DFT results

With PET-OMat-S (machine-learned potential), we obtain for ordered TaWSe3Te0.5S0.5 (No. 8) (remark: doubtful: it includes the strain energy of another functional's geometry) a ΔH_mix relative to TaWSe3Te (Pm) and TaWSe3S (Pm) of -0.250 meV/atom.